## Mo2Al (P-3m1), (10-11) surface, d_slab = 8.8 Å
r2SCAN+SOC results
density of states within about 0.2 eV of the Fermi energy: 0.630 states/eV per atom

## ZrV3C4 (R-3m), (11-20) surface, d_slab = 6.0 Å
GGA-PBEsol results
density of states within about 0.2 eV of the Fermi energy: 0.504 states/eV per atom